Within rev-vdW-DF2, BiAt3 (R-3) is found to have a bulk modulus of 12 GPa.